Calculated properties

DFT-r2SCAN gives AgGaTe<sub>3</sub>Zn (Cm) a mass density of 5.77 g/cm^3, a signed distance to the hull of all other phases (positive above) of 17 meV/atom and a cohesive energy of the solid of 2.73 eV per atom.
r²SCAN+rVV10 gives Pd5Au (Cmmm) a mass density of 13.30 g/cm^3, a signed distance to the hull of all other phases (positive above) of 5 meV/atom, a cohesive energy of the solid of 4.35 eV per atom and a density of states at the Fermi energy of 1.40 per eV per atom.
DFT-r2SCAN predicts that Ag3In2 (P-3m1) has a mass density of 8.71 g/cm^3, a signed distance to the hull of all other phases (positive above) of 24 meV/atom, a cohesive energy of the solid of 2.72 eV per atom and a density of states at the Fermi energy of 0.25 per eV per atom.
DFT-r2SCAN gives Co<sub>2</sub>Sc<sub>5</sub> (C2/c) a mass density of 4.14 g/cm^3, a signed distance to the hull of all other phases (positive above) of 38 meV/atom, a cohesive energy of the solid of 4.36 eV per atom and a density of states at the Fermi energy of 1.12 per eV per atom.